β-Si₃N₄(101̄0) with 4.5 × 10¹⁴ NH₂/cm² and 4.5 × 10¹⁴ NH/cm², etch step (*N)3Si(NH2) + HF(g) + H2O(g) → (*N)3SiF + H2O(g) + NH3(g) (HF replacing NH2, with H2O as the proton's relay), 1.32 nm² supercell; transition-state theory on HSE06-D3(BJ)//r2SCAN+rVV10 with a CCSD(T) cluster correction (remark: r2SCAN+rVV10 missed its lab check on barriers; a proton is already shared or passed in the adsorbed state); common logarithm of the rate coefficient in s⁻¹ for crossing the barrier from the adsorbed state at 25 °C -0.4; common logarithm of the rate coefficient in s⁻¹ for crossing the barrier from the adsorbed state at 250 °C 5.8; common logarithm of the rate coefficient in s⁻¹ for crossing the barrier from the adsorbed state at 600 °C 9.2
α-cristobalite SiO2(101) with 4.9 single silanols per nm², reaction O-VO(OiPr)2* + H2O + H2O → O-VO(OH)(OiPr)* + iPrOH + H2O (co-reactant's ligand exchange; following O-H* + VO(OiPr)3 → O-VO(OiPr)2* + iPrOH; the grafted V is bonded to one O of the surface), 1.63 nm² cell; transition-state theory on HSE06-D3(BJ)//r2SCAN+rVV10 (remark: r2SCAN+rVV10 missed its lab check on barriers; a higher saddle may lie on the way; the products lie above the transition state); log10 of the rate coefficient in s⁻¹ for crossing the barrier out of the adsorbed state at 100 °C -0.2; log10 of the rate coefficient in s⁻¹ for crossing the barrier out of the adsorbed state at 200 °C 2.2; log10 of the rate coefficient in s⁻¹ for crossing the barrier out of the adsorbed state at 300 °C 3.8; log10 of the rate coefficient in s⁻¹ for crossing the barrier out of the adsorbed state at 400 °C 4.8